First-principles data

According to PBE0-D3(BJ)//ωB97X-D3(BJ), the gas-phase dissociation pyrazine → C4H3N2 (SMILES [c]1cnccn1) + H (remark: not checked against measurements) has an energy required to break the bond at T = 0 K of 4.44 eV.
At the PBE0-D3(BJ)//ωB97X-D3(BJ) level, the gas-phase dissociation AcOMe → CH3OC(O)CH2 + H (parent molecule: methyl acetate) (remark: not checked against measurements) shows an energy required to break the bond at T = 0 K of 4.04 eV.
At the r²SCAN-D4//ωB97X-D3(BJ) level, the vapor-phase elimination of atomic F from TeF₄ to give TeF₃ (remark: not checked against measurements) shows an energy required to break the bond at T = 0 K of 4.38 eV.
According to ωB97M-V//ωB97X-D3(BJ), the gas-phase dissociation GeH3(vinyl) → GeH3 + C2H3 (remark: not checked against measurements) has an energy required to break the bond at T = 0 K of 3.62 eV.
According to PBE0-D3(BJ)//ωB97X-D3(BJ), the vapor-phase elimination of atomic Cl from GaCl₂Br to give GaClBr (remark: not checked against measurements) has an energy required to break the bond at T = 0 K of 4.01 eV.
At the PBE0-D3(BJ)//ωB97X-D3(BJ) level, the gas-phase dissociation AlH(NMe2) → Al(NMe2) + H (remark: not checked against measurements) shows an energy required to break the bond at T = 0 K of 1.80 eV.
At the CCSD(T)//ωB97X-D3(BJ) level, the gas-phase dissociation CH2NH2 → CH2=NH + H (parent molecule: aminomethyl radical) (remark: not checked against measurements) shows an energy required to break the bond at T = 0 K of 1.54 eV.
At the r²SCAN-D4//ωB97X-D3(BJ) level, the vapor-phase elimination of atomic F from RuOF to give RuO (remark: not checked against measurements; a ground state's spin is unsure) shows an energy required to break the bond at T = 0 K of 4.50 eV.
At the ωB97M-V//ωB97X-D3(BJ) level, vapor-phase MgF(OH) splitting into neutral MgF and OH fragments (remark: not checked against measurements) shows an energy required to break the bond at T = 0 K of 4.65 eV.
According to PBE0-D3(BJ)//ωB97X-D3(BJ), the gas-phase dissociation SiF4(thf) → SiF4 + THF (thf: tetrahydrofuran) (remark: not checked against measurements) has an energy required to break the bond at T = 0 K of 0.21 eV.
At the B2GP-PLYP-D3(BJ)//ωB97X-D3(BJ) level, the gas-phase dissociation SbPhCl2 → SbPhCl + Cl (remark: not checked against measurements) shows an energy required to break the bond at T = 0 K of 3.38 eV.
At the r²SCAN-D4//ωB97X-D3(BJ) level, the gas-phase dissociation TaF5(NHMe2) → TaF5 + HNMe2 (remark: not checked against measurements) shows an energy required to break the bond at T = 0 K of 1.47 eV.